compound, space group, theory, calculated band gap [eV]
ordered Rb0.5K0.5PuCl4, P2/m, hybrid DFT (HSE06), 3.66
C15H13Cl2N3O5Pt, P-1, r²SCAN+rVV10, 1.17
CaYPt4, F-43m, DFT (r2SCAN), 0.00
CaYV2O6, Pc, hybrid DFT (HSE06), 1.94